| crystal | symmetry | functional | formation energy [eV/atom] |
|---|---|---|---|
| Rb1 S2 Tl1 | P6̄m2, No. 187 | RPA@r²SCAN | -0.8 |
| C1 N1 Ti2 | Pmmn, No. 59 | r²SCAN+SOC | -1.5 |
| MAX-phase Nb₂GeC | - | GGA-PBEsol | -0.6 |
| Bi1 La1 O2 Te1 | I4mm, No. 107 | DFT-LDA | -2.1 |